r²SCAN+rVV10 predicts that the (010) surface of Rb4P21I (space group Cmcm) (ending in half a plane of Rb over P) has a surface energy γ of 0.24 J/m².

DFT-r2SCAN gives the (011) face of Ti4BaO9 (space group Pmmn) (BaO termination above O) a surface energy γ of 1.02 J/m².

DFT-r2SCAN predicts that the (100) face of CoFe (space group Fd-3m) (CoFe termination above CoFe) has a surface energy γ of 2.75 J/m².

DFT-r2SCAN gives the (010) face of CrB-type YGe (Y termination above Ge) a surface energy γ of 1.02 J/m².

r²SCAN+U+rVV10 predicts that the (100) face of CoCs3Cl5 (space group I4/mcm) (Cs termination above 2 Cl) has a surface energy γ of 0.23 J/m².

DFT-r2SCAN predicts that the (10-14) surface of GaZr2(PO4)3 (space group R-3c) (ending in ZrO2 over O) has a surface energy γ of 0.80 J/m².

DFT-r2SCAN predicts that the (110) surface of δ-Ti3Hg (space group Pm-3m) (ending in half a plane of TiHg over 2 Ti) has a surface energy γ of 2.07 J/m².

DFT-r2SCAN gives the (0001) face of NiAs-type CrSe (a half layer of Se termination above Cr) a surface energy γ of 0.80 J/m².